Simulation summary

[GFN1-xTB (tight binding)] Mo2SSe3 (P3m1), -1.5% biaxial strain in the (0001) plane (remark: doubtful: it relaxed to a cell whose proportions differ from the given one's by over 8%): energy relative to the unstrained structure = 4.640 meV/atom, mean in-plane stress σ_∥ (positive = tensile) = -2.560 GPa
[PET-MAD-S 1.6 (machine-learned potential)] tetragonal AgCuIn2S4 (I-42m), sheared by +2.25% between the [001] and [110] axes: energy relative to the unstrained structure = 0.898 meV/atom, tangential stress = 0.579 GPa
[PET-OMat-S (machine-learned potential)] Zr4RuSi4 (C2/m), +3.6% shear strain between [010] and [001]: energy relative to the unstrained structure = 9.239 meV/atom, tangential stress = 4.754 GPa
[DFT (LDA)] rhombohedral Bi2TeI (R-3m), -0.8% isotropic strain within the (0001) plane: energy relative to the unstrained structure = 0.698 meV/atom, mean in-plane stress σ_∥ (positive = tensile) = -0.415 GPa
[DFT-PBEsol] rhombohedral Cd3Be2Se4Te (R3m), +1% [0001] uniaxial strain: energy relative to the unstrained structure = 0.675 meV/atom, uniaxial tensile stress (negative in compression) = 0.881 GPa
[DFT-PBEsol] tetragonal La2Ni4ZnGa3 (P-4m2), +2.4% [110] uniaxial strain, lateral dimensions fixed (remark: doubtful): energy relative to the unstrained structure = 2.961 meV/atom
[PET-OMAD-S (machine-learned potential)] rhombohedral MgAl10O16 (R3m), -0.8% [1-100] uniaxial strain: energy relative to the unstrained structure = 0.575 meV/atom, uniaxial tensile stress (negative in compression) = -2.431 GPa
[r²SCAN+D3(BJ)] ZrTiSe2H2Br2 (R3m), -1.5% biaxial strain in the (0001) plane: energy relative to the unstrained structure = 5.376 meV/atom, mean in-plane stress σ_∥ (positive = tensile) = -3.219 GPa